LaYHgZn (F-43m)
functional: r²SCAN
formation energy: -0.44 eV/atom